crystal & symmetry & functional & result \\
\hline
rhombohedral Ca$_{2}$TeI$_{2}$ & R-3m, No. 166 & r²SCAN+rVV10 & m$_{e}$* in the ab plane 0.48 mₑ \\
monoclinic Ag$_{2}$Mo$_{3}$Te$_{3}$O$_{16}$ & C2, No. 5 & r²SCAN & electron effective mass perpendicular to the bc plane 1.7 mₑ; electron effective mass along b 2.2 mₑ; effective mass of electrons along the crystallographic c axis 5.5 mₑ \\
tetragonal Cs$_{2}$HgSeBr$_{6}$ & I4/mmm, No. 139 & r²SCAN+rVV10 & m$_{e}$* in the ab plane 0.91 mₑ; effective mass of electrons along the crystallographic c axis 0.17 mₑ \\
monoclinic ferrous titanate & Cc, No. 9 & r²SCAN+U & electron effective mass m$_{e}$* at 11° from a 2.8 mₑ; electron effective mass along a direction 11° from the reciprocal axis c* 3.1 mₑ; electron effective mass along b 3.9 mₑ \\
triclinic C$_{5}$H$_{9}$Al$_{3}$FN$_{2}$O$_{12}$P$_{3}$ & P-1, No. 2 & r²SCAN+rVV10 & conduction-band effective mass at 6° to the b direction 8.5 mₑ; electron effective mass along a direction 11° from the reciprocal axis c* 45 mₑ; effective mass of electrons at an angle of 7° to the normal of the (100) plane 47 mₑ \\
rhombohedral BiCdO$_{3}$ & R3, No. 146 & r²SCAN & m$_{e}$* in the ab plane 3.0 mₑ; effective mass of electrons along the crystallographic c axis 1.3 mₑ \\
monoclinic nickel chromate & C2/m, No. 12 & r²SCAN+U & m$_{e}$* at 8° from c 2.8 mₑ; electron effective mass along b 5.4 mₑ; effective mass of electrons at an angle of 8° to the normal of the (100) plane 18 mₑ \\
monoclinic SrVSi$_{2}$O$_{6}$ & C2/c, No. 15 & r²SCAN+U & effective electron mass at 19° to the [10−1] direction 0.42 mₑ; electron effective mass along b 0.46 mₑ; effective electron mass at 16° to the [101] direction 0.47 mₑ \\